Crystal  Symmetry  Case  Functional  Remark  Result
LiIn4I5  No. 166  -  optB88-vdW  doubtful: it includes the strain energy of another functional's geometry  enthalpy of formation -0.9 eV/atom
Co2NbTaSi2  No. 115  -1.5% biaxial strain parallel to (001)  GGA-PBEsol  -  minimum optical phonon frequency ω_min at the Γ point (imaginary modes negative) 151.6 cm⁻¹
Nb3WSSe7  No. 156  -  rev-vdW-DF2  -  theoretical E_g 0.0 eV
Hg8S6SeTe  R3m  -  GGA-PBEsol  -  VRH shear modulus G 14.73 GPa; Young's modulus (Voigt–Reuss–Hill average) 40.60 GPa; c11 80.66 GPa; c12 45.07 GPa; c13 40.10 GPa; c33 88.08 GPa